{"compound": "am-InGaZnO4", "system": "Ga atom (bonded to 5 O; to 6 O without the defect; 3.74 Å from the defect) at interstitial H (charge -1; as H on metal; nearest metals Zn at 1.7 Å, Zn at 1.8 Å, In at 2.2 Å, Zn at 2.5 Å and In at 3.2 Å)", "method": "HSE06 on r2SCAN geometries", "remark": "such values missed their lab check; a learned potential made the glass; usually not the lowest form at this charge", "quadrupole coupling C_Q of ⁷¹Ga [MHz]": 16.2}